Calculated properties

| compound | symmetry | theory | result |
|---|---|---|---|
| Sc3B4S | R-3m | r²SCAN | crystal density 3.71 g/cm3; energy relative to competing phases 67 meV/atom; cohesion energy 6.12 eV/atom; D(E_F) 0.34 per eV per atom |
| Li2PdZn | Fm-3m | r²SCAN | crystal density 5.77 g/cm3; cohesion energy 2.50 eV/atom; D(E_F) 0.299 per eV per atom |
| Ti₆Sb₂O | P3̄m1, No. 164 | r²SCAN | crystal density 6.35 g/cm3; cohesion energy 4.98 eV/atom; D(E_F) 0.837 per eV per atom |
| Cs₃CuSiTe₄ | Cm, No. 8 | r²SCAN | crystal density 4.30 g/cm3; energy relative to competing phases 28 meV/atom; cohesion energy 2.99 eV/atom |
| Hf2Ir5InB2 | P4/mbm | r²SCAN | crystal density 16.96 g/cm3; energy relative to competing phases 86 meV/atom; cohesion energy 7.06 eV/atom; D(E_F) 0.24 per eV per atom |
| CsRbMgHg₂Te₄ | Ima2, No. 46 | r2SCAN+rVV10 | crystal density 5.74 g/cm3; energy relative to competing phases 14 meV/atom; cohesion energy 2.46 eV/atom |
| Ca₁₆Si₁₄BAsN₃₂ | P2, No. 3 | r²SCAN | crystal density 3.42 g/cm3; energy relative to competing phases 44 meV/atom; cohesion energy 5.42 eV/atom |
| Co₂Fe₃Se₁₃ | P2₁/m, No. 11 | r²SCAN | crystal density 6.52 g/cm3; energy relative to competing phases 25 meV/atom; cohesion energy 3.38 eV/atom |